Within r2SCAN, CaScSbS in P4/nmm is found to have a heat of formation of -1.74 eV/atom. Cu<sub>2</sub>SiO<sub>6</sub>Se in P-1 was studied in r2SCAN+rVV10, where its heat of formation equals -1.44 eV/atom. Gd<sub>2</sub>Ba<sub>3</sub>O<sub>7</sub> in I4/mmm was studied in r2SCAN, where its calculated density equals 6.52 g/cc, its E<sub>hull</sub> (compound itself excluded from the hull) equals 100 meV atom⁻¹, its cohesive energy equals 5.75 eV/atom and its electronic density of states at the Fermi level N(E<sub>F</sub>) equals 0.12 per eV per atom. A (11-1)-oriented surface of Fe<sub>2</sub>CrP<sub>3</sub> in P2<sub>1</sub>/c was studied in r2SCAN, where its E<sub>vac</sub> − E<sub>F</sub> equals 5.04 eV. Within r2SCAN, MnRu in Pm-3m is found to have a V/N of 13.4 A^3/atom. Within r2SCAN+rVV10, HfInSbS<sub>5</sub> in P3m1 is found to have a magnetization M of 0.00 Bohr magnetons per atom. wolframite-type ScTaO4 in P2/c was studied in r2SCAN, where its calculated density equals 6.89 g/cc and its cohesive energy equals 7.37 eV/atom. Within r2SCAN, La4Co5Ru in C2/m is found to have a bulk modulus K of 61 GPa. FeBaTe<sub>3</sub> in P-1 was studied in r2SCAN, where its highest magnetic moment on any atom equals 3.12 μ_B, its magnetization equals 0.00 T, its magnitude of the spin polarization at the Fermi level equals 0.00 % and its energy gain of the FM state over the most stable alternative spin configuration equals -122 meV per magnetic atom. Al<sub>2</sub>Co<sub>2</sub>S<sub>5</sub> in P1 was studied in r2SCAN+rVV10, where its calculated density equals 3.12 g/cc, its E<sub>hull</sub> (compound itself excluded from the hull) equals 27 meV atom⁻¹ and its cohesive energy equals 4.56 eV/atom. Within r2SCAN+rVV10, RuGd<sub>2</sub>O<sub>5</sub> in P2<sub>1</sub>/c (remark: the magnetic order is undecided) is found to have a magnetization M of 0.25 Bohr magnetons per atom. PtFeSi<sub>2</sub> in P2<sub>1</sub>/c (double counting: fixed, bands: pbesol, kelvin: 600) was studied in PBEsol+DMFT at 600 K with a fixed double counting, where its magnetic-ion contribution to the states at the poorer edge of the DMFT gap (0 if there is no gap or a wide band sets it) equals 0.00 %. FeZn in P4/mmm was studied in r2SCAN, where its bulk modulus K equals 139 GPa. Bi<sub>3</sub>SbTe<sub>6</sub> in R-3m was studied in r2SCAN+rVV10, where its heat of formation equals -0.24 eV/atom. The (20-21) surface of Hf2ZrNi9 in P-3m1 (no spin) was studied in PBEsol, where its E<sub>vac</sub> − E<sub>F</sub> equals 4.68 eV. Cd<sub>2</sub>MgGe<sub>3</sub>P<sub>6</sub> in I-42d (light: 520, lifetime: 1, gap: HSE06, bands: semilocal) was studied in AMSET (on r2SCAN's bands), where its electron mobility in the cell equals 487.4 cm²/(V s) and its hole mobility (μ<sub>h</sub>) of the cell's absorber equals 319.9 cm²/(V s).